Computed values

4H-SiC, pair made of vanadium at the silicon position and arsenic at the silicon position, on a hexagonal Si lattice site and a quasi-cubic Si lattice site, respectively, total spin moment 1 μB in the +1 charge state and 2 μB in the 0 charge state; DD-r2SCAN (remark: such values missed their lab check); relaxation energy (charge +1, from the geometry of charge 0) 0.38 eV; Huang Rhys factor (charge +1, from the geometry of charge 0) 4.5; effective phonon energy (charge +1, along the +1/0 configuration coordinate) 77 meV; relaxation energy (charge 0, from the geometry of charge +1) 0.38 eV; Huang Rhys factor (charge 0, from the geometry of charge +1) 4.5; effective phonon energy (charge 0, along the +1/0 configuration coordinate) 75 meV
monoclinic ZrO$_{2}$ (P2$_{1}$/c, monoclinic), bismuth at the zirconium position, total magnetization (μB): 1 for q = 0, 0 for q = -1; HISS (remark: one charge is never the lowest (negative U); such values missed their lab check); relaxation energy (charge 0, from the geometry of charge -1) 0.98 eV; Huang Rhys factor (charge 0, from the geometry of charge -1) 16; effective phonon energy (charge 0, along the 0/-1 configuration coordinate) 55 meV; relaxation energy (charge -1, from the geometry of charge 0) 1.07 eV; Huang Rhys factor (charge -1, from the geometry of charge 0) 18; effective phonon energy (charge -1, along the 0/-1 configuration coordinate) 55 meV
monoclinic HfO$_{2}$, pair made of interstitial nitrogen and titanium at the hafnium position, total magnetization (μB): 0 for q = +1, 1 for q = 0, metastable minimum for q = 0; HSE06 (remark: one charge is never the lowest (negative U); such values missed their lab check); relaxation energy (charge +1, from the geometry of charge 0) 0.95 eV; Huang Rhys factor (charge +1, from the geometry of charge 0) 18; effective phonon energy (charge +1, along the +1/0 configuration coordinate) 46 meV; relaxation energy (charge 0, from the geometry of charge +1) 0.96 eV; Huang Rhys factor (charge 0, from the geometry of charge +1) 19; effective phonon energy (charge 0, along the +1/0 configuration coordinate) 44 meV
alpha-Al$_{2}$O$_{3}$ (R$\bar{3}$c, rhombohedral), pair made of an oxygen-site vacancy and carbon at the aluminum position, total magnetization (μB): 0 for q = +1, 1 for q = 0, metastable minimum for q = +1; HSE06 (remark: it has rearranged away from the named sites; one charge is never the lowest (negative U); such values missed their lab check); relaxation energy (charge +1, from the geometry of charge 0) 1.76 eV; Huang Rhys factor (charge +1, from the geometry of charge 0) 23; effective phonon energy (charge +1, along the +1/0 configuration coordinate) 70 meV; relaxation energy (charge 0, from the geometry of charge +1) 1.78 eV; Huang Rhys factor (charge 0, from the geometry of charge +1) 25; effective phonon energy (charge 0, along the +1/0 configuration coordinate) 65 meV